DFT-r2SCAN gives TiMoSb(001) (I4/mmm, #139) a surface energy σ of 0.70 J m-2.